Relaxed structures from a DFT study of the Ga vacancy at the Ga core of the 30° Shockley partial in GaP (F-43m)

They can include metastable forms and reference structures, such as a clean host or a free molecule. Learned potentials proposed many of the starting structures, and made any amorphous part.

The defect in the perfect supercell (Ga287P288, charge -3), relaxed in r2SCAN:
575
Lattice="20.0321 -18.8864 0 20.0321 18.8864 0 0 0 15.4207" pbc="T T T"
P 20.028 -16.53 0
Ga 22.251 -15.74 0
P 15.579 -13.378 0
P 22.256 -13.379 0
Ga 17.804 -12.592 0
P 11.128 -10.229 0
P 17.805 -10.229 0
P 24.486 -10.229 0
Ga 13.354 -9.442 0
Ga 20.034 -9.443 0
P 13.354 -7.08 0
P 20.033 -7.082 0
P 26.724 -7.078 0.002
Ga 8.899 -6.292 0
Ga 15.581 -6.293 0
Ga 22.266 -6.299 -0.001
P 8.902 -3.931 0
P 15.582 -3.932 0
P 22.265 -3.937 0
Ga 4.44 -3.148 0
Ga 11.127 -3.14 0
Ga 17.811 -3.146 0
P 4.448 -0.786 0
P 11.129 -0.781 0
P 17.809 -0.786 0
P 24.492 -0.793 0
P 31.161 -0.802 0.002
Ga 6.672 0.007 0
Ga 13.355 0.012 0
Ga 20.038 0 0
Ga 40.047 -0.009 -0.001
P 6.678 2.365 0
P 13.355 2.369 -0.001
P 20.035 2.36 -0.001
P 26.714 2.355 0
P 33.385 2.357 0
Ga 22.262 3.146 0
Ga 28.941 3.142 -0.001
Ga 8.904 3.166 -0.001
Ga 15.581 3.164 -0.001
P 22.258 5.508 -0.001
P 28.935 5.508 0
Ga 17.799 6.309 0
Ga 24.483 6.294 0
Ga 31.161 6.294 0
P 24.482 8.656 0
Ga 20.016 9.446 0
Ga 26.706 9.444 0
Ga 13.359 9.572 0.005
P 26.707 11.806 0
Ga 15.46 12.543 0.005
Ga 22.241 12.588 -0.001
P 22.251 14.95 -0.001
Ga 32.342 -6.345 1.827
Ga 18.912 -15.744 1.927
P 18.917 -13.38 1.928
P 25.599 -13.374 1.927
Ga 14.466 -12.593 1.927
Ga 21.143 -12.591 1.927
P 14.466 -10.229 1.928
P 21.145 -10.23 1.928
P 27.831 -10.222 1.922
Ga 10.014 -9.442 1.927
Ga 16.693 -9.443 1.928
Ga 23.376 -9.442 1.926
Ga 30.069 -9.42 1.905
P 10.015 -7.08 1.927
P 16.693 -7.081 1.928
P 23.373 -7.082 1.93
P 30.067 -7.07 1.902
Ga 12.24 -6.292 1.927
Ga 18.922 -6.296 1.928
Ga 25.612 -6.304 1.917
P 32.268 -3.957 1.902
P 5.561 -3.933 1.927
P 12.241 -3.931 1.927
P 18.923 -3.935 1.927
P 25.61 -3.939 1.926
Ga 21.155 -3.151 1.927
Ga 27.856 -3.171 1.901
Ga 34.483 -3.176 1.905
Ga 7.785 -3.143 1.927
Ga 14.469 -3.142 1.927
P 1.108 -0.79 1.927
P 7.789 -0.783 1.927
P 14.468 -0.783 1.927
P 21.15 -0.789 1.927
P 27.831 -0.798 1.926
P 34.494 -0.799 1.922
Ga 3.33 0 1.927
Ga 10.015 0.011 1.927
Ga 16.696 0.006 1.927
Ga 23.382 -0.006 1.926
Ga 30.061 -0.012 1.917
Ga 36.711 -0.014 1.923
P 3.337 2.361 1.927
P 10.017 2.368 1.927
P 16.694 2.363 1.926
P 23.375 2.357 1.927
P 30.048 2.358 1.93
P 36.721 2.355 1.927
Ga 25.603 3.142 1.927
Ga 32.273 3.141 1.926
Ga 5.563 3.155 1.926
Ga 12.243 3.167 1.926
Ga 18.921 3.152 1.927
P 12.243 5.519 1.922
P 18.919 5.51 1.926
P 25.598 5.506 1.927
P 32.273 5.508 1.928
Ga 7.797 6.312 1.923
Ga 14.47 6.316 1.928
Ga 21.142 6.297 1.927
Ga 27.823 6.294 1.927
P 14.462 8.66 1.916
P 21.143 8.657 1.926
P 27.821 8.658 1.927
Ga 23.365 9.443 1.927
Ga 16.678 9.454 1.929
P 16.688 11.807 1.916
P 23.368 11.805 1.926
Ga 18.899 12.582 1.928
Ga 25.589 12.592 1.927
P 18.909 14.947 1.922
Ga 21.127 15.732 1.926
Ga 26.724 -9.438 3.849
Ga 28.967 -6.309 3.829
P 28.945 -3.942 3.85
P 35.604 -3.943 3.849
Ga 31.183 -3.175 3.829
Ga 33.386 -0.017 3.849
P 11.134 8.666 3.849
Ga 13.367 9.456 3.846
P 13.347 11.809 3.844
Ga 15.572 12.575 3.846
P 20.029 -16.528 3.855
Ga 22.253 -15.739 3.855
P 15.578 -13.381 3.855
P 22.258 -13.377 3.855
Ga 17.803 -12.594 3.855
Ga 24.487 -12.586 3.854
P 11.127 -10.229 3.855
P 17.805 -10.23 3.856
P 24.489 -10.227 3.855
Ga 13.353 -9.442 3.855
Ga 20.034 -9.444 3.855
P 13.353 -7.08 3.855
P 20.032 -7.082 3.857
P 26.721 -7.08 3.852
Ga 8.9 -6.292 3.855
Ga 15.58 -6.293 3.855
Ga 22.265 -6.299 3.855
P 8.902 -3.931 3.855
P 15.581 -3.932 3.855
P 22.265 -3.936 3.855
Ga 24.501 -3.157 3.851
Ga 4.443 -3.147 3.855
Ga 11.127 -3.141 3.855
Ga 17.811 -3.147 3.855
P 4.449 -0.785 3.855
P 11.129 -0.782 3.855
P 17.809 -0.787 3.854
P 24.49 -0.792 3.855
P 31.162 -0.8 3.852
P 37.832 -0.794 3.853
Ga 6.673 0.006 3.855
Ga 13.356 0.01 3.855
Ga 20.038 -0.001 3.854
Ga 26.724 -0.013 3.851
Ga 40.053 -0.007 3.854
P 6.678 2.365 3.855
P 13.356 2.366 3.854
P 20.035 2.36 3.854
P 26.713 2.355 3.855
P 33.384 2.354 3.855
Ga 22.262 3.145 3.854
Ga 28.94 3.143 3.855
Ga 35.608 3.14 3.854
Ga 8.905 3.161 3.854
Ga 15.584 3.155 3.856
P 8.907 5.516 3.853
P 15.582 5.507 3.855
P 22.259 5.507 3.854
P 28.934 5.509 3.856
Ga 11.137 6.315 3.852
Ga 17.805 6.3 3.856
Ga 24.484 6.294 3.855
Ga 31.16 6.294 3.855
P 17.806 8.656 3.854
P 24.483 8.656 3.854
Ga 20.026 9.443 3.856
Ga 26.706 9.445 3.855
P 20.033 11.803 3.855
P 26.708 11.807 3.854
Ga 22.251 12.588 3.856
P 22.253 14.951 3.854
Ga 17.791 15.725 3.852
Ga 18.913 -15.744 5.783
P 18.918 -13.38 5.783
P 25.599 -13.374 5.783
Ga 14.465 -12.594 5.783
Ga 21.145 -12.591 5.783
P 14.465 -10.23 5.783
P 21.147 -10.23 5.783
P 27.829 -10.224 5.783
Ga 10.014 -9.441 5.783
Ga 16.692 -9.444 5.783
Ga 23.378 -9.442 5.783
P 10.014 -7.079 5.783
P 16.691 -7.081 5.783
P 23.378 -7.082 5.783
P 30.053 -7.078 5.783
Ga 12.24 -6.292 5.783
Ga 18.92 -6.296 5.783
Ga 25.617 -6.302 5.783
Ga 32.293 -6.309 5.783
P 5.562 -3.932 5.783
P 12.241 -3.931 5.783
P 18.922 -3.934 5.783
P 25.607 -3.938 5.783
P 32.271 -3.942 5.783
Ga 21.154 -3.151 5.783
Ga 27.846 -3.165 5.783
Ga 34.497 -3.168 5.783
Ga 7.786 -3.143 5.783
Ga 14.468 -3.143 5.783
P 1.108 -0.789 5.783
P 7.789 -0.783 5.783
P 14.468 -0.783 5.783
P 21.15 -0.789 5.783
P 27.828 -0.796 5.783
P 34.495 -0.797 5.783
Ga 3.331 0 5.783
Ga 10.015 0.01 5.783
Ga 16.698 0.002 5.783
Ga 23.381 -0.006 5.783
Ga 30.06 -0.017 5.783
Ga 36.717 -0.013 5.783
P 3.337 2.362 5.783
P 10.017 2.367 5.783
P 16.697 2.358 5.783
P 23.374 2.357 5.783
P 30.049 2.353 5.783
P 36.722 2.355 5.783
Ga 18.922 3.149 5.783
Ga 25.603 3.141 5.783
Ga 32.274 3.139 5.783
Ga 5.564 3.154 5.783
Ga 12.245 3.161 5.783
P 12.244 5.515 5.783
P 18.921 5.507 5.783
P 25.597 5.506 5.783
P 32.272 5.506 5.783
Ga 7.798 6.307 5.783
Ga 14.472 6.306 5.783
Ga 21.145 6.295 5.783
Ga 27.822 6.296 5.783
P 14.468 8.658 5.783
P 21.146 8.655 5.783
P 27.821 8.659 5.783
Ga 16.691 9.445 5.783
Ga 23.368 9.443 5.783
Ga 10.034 9.452 5.783
P 16.691 11.803 5.783
P 23.373 11.804 5.783
Ga 18.91 12.584 5.783
Ga 25.593 12.592 5.783
P 18.913 14.948 5.783
Ga 21.133 15.733 5.783
P 20.029 -16.528 7.711
Ga 22.253 -15.739 7.711
P 15.578 -13.381 7.71
P 22.258 -13.377 7.71
Ga 17.803 -12.594 7.71
Ga 24.487 -12.586 7.712
P 11.127 -10.229 7.71
P 17.805 -10.23 7.71
P 24.489 -10.227 7.711
Ga 13.353 -9.442 7.71
Ga 20.034 -9.444 7.71
Ga 26.724 -9.438 7.717
P 13.353 -7.08 7.71
P 20.032 -7.082 7.709
P 26.721 -7.08 7.714
Ga 8.9 -6.292 7.711
Ga 15.58 -6.293 7.711
Ga 22.265 -6.299 7.71
Ga 28.967 -6.309 7.737
P 8.902 -3.931 7.711
P 15.581 -3.932 7.71
P 22.265 -3.936 7.71
P 28.945 -3.942 7.716
P 35.604 -3.943 7.717
Ga 24.501 -3.157 7.715
Ga 31.183 -3.175 7.737
Ga 4.443 -3.147 7.711
Ga 11.127 -3.141 7.711
Ga 17.811 -3.147 7.711
P 4.449 -0.785 7.711
P 11.129 -0.782 7.711
P 17.809 -0.787 7.711
P 24.49 -0.792 7.71
P 31.162 -0.8 7.714
P 37.832 -0.794 7.712
Ga 6.673 0.006 7.711
Ga 13.356 0.01 7.711
Ga 20.038 -0.001 7.711
Ga 26.724 -0.013 7.714
Ga 33.386 -0.017 7.717
Ga 40.053 -0.007 7.711
P 6.678 2.365 7.711
P 13.356 2.366 7.712
P 20.035 2.36 7.711
P 26.713 2.355 7.71
P 33.384 2.354 7.711
Ga 22.262 3.145 7.711
Ga 28.939 3.143 7.71
Ga 35.608 3.14 7.712
Ga 8.905 3.161 7.711
Ga 15.584 3.155 7.71
P 8.907 5.517 7.712
P 15.582 5.507 7.711
P 22.259 5.507 7.711
P 28.934 5.509 7.709
Ga 11.137 6.315 7.714
Ga 17.805 6.3 7.71
Ga 24.484 6.294 7.711
Ga 31.16 6.294 7.71
P 11.134 8.666 7.717
P 17.806 8.656 7.712
P 24.483 8.656 7.711
Ga 20.026 9.443 7.71
Ga 26.706 9.445 7.711
Ga 13.367 9.456 7.72
P 13.347 11.809 7.722
P 20.033 11.803 7.711
P 26.708 11.807 7.712
Ga 15.572 12.575 7.719
Ga 22.251 12.588 7.71
P 22.253 14.951 7.712
Ga 17.791 15.725 7.714
Ga 18.912 -15.744 9.639
P 18.917 -13.38 9.638
P 25.599 -13.374 9.639
Ga 14.466 -12.593 9.638
Ga 21.143 -12.591 9.638
P 14.466 -10.229 9.638
P 21.145 -10.23 9.637
P 27.831 -10.222 9.643
Ga 10.014 -9.442 9.638
Ga 16.693 -9.443 9.638
Ga 23.376 -9.442 9.64
P 10.015 -7.08 9.638
P 16.693 -7.081 9.638
P 23.373 -7.082 9.636
Ga 12.24 -6.292 9.638
Ga 18.922 -6.296 9.638
Ga 25.612 -6.304 9.649
P 5.561 -3.933 9.639
P 12.241 -3.931 9.638
P 18.923 -3.935 9.638
P 25.61 -3.939 9.64
Ga 21.155 -3.151 9.639
Ga 7.785 -3.143 9.638
Ga 14.468 -3.142 9.638
P 1.108 -0.79 9.639
P 7.789 -0.783 9.638
P 14.468 -0.783 9.639
P 21.15 -0.789 9.638
P 27.831 -0.798 9.64
P 34.494 -0.799 9.643
Ga 3.33 0 9.639
Ga 10.015 0.011 9.638
Ga 16.696 0.006 9.639
Ga 23.382 -0.006 9.64
Ga 30.061 -0.012 9.648
Ga 36.711 -0.014 9.643
P 3.337 2.361 9.638
P 10.017 2.368 9.639
P 16.694 2.363 9.64
P 23.375 2.357 9.639
P 30.048 2.359 9.636
P 36.721 2.355 9.639
Ga 25.603 3.142 9.639
Ga 32.273 3.141 9.64
Ga 5.563 3.155 9.639
Ga 12.243 3.167 9.64
Ga 18.921 3.152 9.639
P 12.243 5.519 9.643
P 18.919 5.51 9.64
P 25.598 5.506 9.638
P 32.273 5.508 9.637
Ga 7.797 6.312 9.643
Ga 14.47 6.317 9.637
Ga 21.142 6.297 9.639
Ga 27.823 6.294 9.638
P 14.462 8.66 9.649
P 21.143 8.657 9.64
P 27.821 8.658 9.638
Ga 23.365 9.443 9.639
Ga 16.678 9.454 9.637
P 16.688 11.807 9.649
P 23.368 11.805 9.64
Ga 18.899 12.582 9.637
Ga 25.589 12.592 9.639
P 18.909 14.947 9.643
Ga 21.127 15.732 9.639
Ga 30.069 -9.42 9.661
P 30.066 -7.07 9.664
Ga 32.342 -6.344 9.738
P 32.268 -3.957 9.664
Ga 27.855 -3.171 9.665
Ga 34.483 -3.176 9.661
P 20.028 -16.53 11.566
Ga 22.251 -15.74 11.566
P 15.579 -13.378 11.565
P 22.256 -13.379 11.565
Ga 17.804 -12.592 11.566
Ga 24.485 -12.586 11.567
P 11.128 -10.229 11.565
P 17.806 -10.229 11.565
P 24.486 -10.229 11.565
Ga 13.354 -9.442 11.566
Ga 20.034 -9.443 11.566
Ga 26.72 -9.432 11.577
P 13.354 -7.08 11.566
P 20.033 -7.082 11.565
P 26.724 -7.078 11.564
Ga 8.899 -6.292 11.566
Ga 15.581 -6.293 11.566
Ga 22.266 -6.299 11.566
P 28.965 -3.956 11.574
P 35.589 -3.957 11.584
P 8.902 -3.931 11.566
P 15.582 -3.932 11.566
P 22.265 -3.937 11.566
Ga 24.502 -3.159 11.569
Ga 4.44 -3.148 11.566
Ga 11.127 -3.14 11.566
Ga 17.811 -3.146 11.566
P 4.448 -0.786 11.566
P 11.129 -0.781 11.566
P 17.809 -0.786 11.566
P 24.492 -0.793 11.566
P 31.161 -0.802 11.564
P 37.83 -0.797 11.568
Ga 6.672 0.007 11.566
Ga 13.355 0.012 11.566
Ga 20.038 0 11.566
Ga 26.727 -0.013 11.569
Ga 33.379 -0.016 11.577
Ga 40.047 -0.009 11.566
P 6.678 2.365 11.566
P 13.355 2.369 11.567
P 20.035 2.361 11.566
P 26.714 2.355 11.566
P 33.385 2.357 11.565
Ga 22.262 3.146 11.566
Ga 28.941 3.142 11.566
Ga 35.607 3.142 11.567
Ga 8.904 3.166 11.566
Ga 15.581 3.164 11.567
P 8.909 5.519 11.568
P 15.577 5.517 11.569
P 22.258 5.508 11.566
P 28.935 5.508 11.565
Ga 11.134 6.344 11.57
Ga 17.799 6.309 11.566
Ga 24.483 6.294 11.566
Ga 31.161 6.294 11.566
P 11.141 8.685 11.584
P 17.797 8.662 11.568
P 24.482 8.656 11.566
Ga 20.016 9.446 11.566
Ga 26.706 9.444 11.566
Ga 13.359 9.572 11.561
P 20.022 11.805 11.569
P 26.707 11.806 11.566
Ga 15.46 12.543 11.561
Ga 22.241 12.588 11.567
P 22.251 14.95 11.567
Ga 17.761 15.717 11.57
Ga 28.997 -6.343 11.668
Ga 31.225 -3.191 11.668
P 13.253 11.875 11.744
Ga 18.913 -15.741 13.493
P 18.918 -13.377 13.493
P 25.596 -13.379 13.493
Ga 14.466 -12.593 13.493
Ga 21.144 -12.59 13.493
P 14.467 -10.229 13.493
P 21.145 -10.23 13.493
P 27.836 -10.226 13.493
Ga 10.014 -9.442 13.493
Ga 16.693 -9.443 13.493
Ga 23.377 -9.442 13.493
Ga 30.047 -9.316 13.493
P 10.015 -7.079 13.493
P 16.694 -7.081 13.493
P 23.375 -7.082 13.493
P 30.249 -7.012 13.493
Ga 12.241 -6.291 13.493
Ga 18.923 -6.296 13.493
Ga 25.617 -6.309 13.493
P 32.274 -4.149 13.493
P 5.561 -3.933 13.493
P 12.242 -3.931 13.493
P 18.923 -3.934 13.493
P 25.611 -3.941 13.493
Ga 21.155 -3.151 13.493
Ga 27.86 -3.174 13.493
Ga 34.378 -3.191 13.493
Ga 7.785 -3.143 13.493
Ga 14.469 -3.142 13.493
P 1.105 -0.792 13.493
P 7.789 -0.782 13.493
P 14.468 -0.782 13.493
P 21.151 -0.789 13.493
P 27.833 -0.799 13.493
P 34.499 -0.802 13.493
Ga 3.327 -0.002 13.493
Ga 10.014 0.012 13.493
Ga 16.696 0.007 13.493
Ga 23.382 -0.007 13.493
Ga 30.067 -0.015 13.493
Ga 36.705 -0.01 13.493
P 3.334 2.358 13.493
P 10.017 2.369 13.493
P 16.694 2.364 13.493
P 23.375 2.357 13.493
P 30.049 2.357 13.493
P 36.725 2.359 13.493
Ga 25.604 3.142 13.493
Ga 32.274 3.141 13.493
Ga 5.56 3.152 13.493
Ga 12.243 3.173 13.493
Ga 18.92 3.154 13.493
P 12.243 5.524 13.493
P 18.917 5.512 13.493
P 25.598 5.506 13.493
P 32.273 5.508 13.493
Ga 7.791 6.316 13.493
Ga 14.463 6.343 13.493
Ga 21.141 6.299 13.493
Ga 27.823 6.294 13.493
P 14.446 8.683 13.493
P 21.14 8.658 13.493
P 27.821 8.657 13.493
Ga 23.362 9.443 13.493
Ga 16.662 9.465 13.493
P 16.66 11.814 13.493
P 23.366 11.805 13.493
Ga 18.872 12.58 13.493
Ga 25.588 12.592 13.493
P 18.904 14.945 13.493
Ga 21.121 15.73 13.493
P 13.253 11.874 15.242
Ga 28.996 -6.343 15.319
Ga 31.225 -3.191 15.318
Ga 24.485 -12.586 15.419
Ga 26.72 -9.432 15.409
P 28.965 -3.956 15.413
P 35.589 -3.957 15.402
Ga 24.502 -3.159 15.417
P 37.83 -0.798 15.418
Ga 26.727 -0.013 15.417
Ga 33.379 -0.016 15.409
Ga 35.607 3.142 15.419
P 8.909 5.519 15.418
P 15.577 5.517 15.417
Ga 11.134 6.344 15.416
P 11.141 8.685 15.402
P 17.797 8.662 15.418
P 20.022 11.805 15.417
Ga 17.761 15.716 15.416
